Calculated properties

rhombohedral CS14 (R-3m), at 2 GPa by TM => calculated band gap 2.55 eV
cubic Os2Pu (Fd-3m) by PBEsol => calculated band gap 0.00 eV
AlMnPd6 (P4/mmm) by HSE06 => calculated band gap 0.00 eV
monoclinic Au4Si2TeSe5 (Cm) by HSE06 (remark: doubtful) => mean electron effective mass 0.34 electron masses
BaPd2In5 (Immm) by PET-OMat-S (machine-learned potential) => bulk modulus 54 GPa
tetragonal NiAg8 (I4/mmm), on the lattice of Pt8Ni by WC => density of states within about 0.2 eV of the Fermi level 0.310 states/eV per atom
triclinic PdAg3PtNb (P1) by HSE06 => calculated band gap 0.00 eV
CoRuP2 (P21/m), +1% uniaxial strain along [010], other dimensions held by r2SCAN => density of states within about 0.2 eV of the Fermi level 0.280 states/eV per atom, energy relative to the unstrained cell 1.103 meV/atom, uniaxial stress, positive in tension 3.140 GPa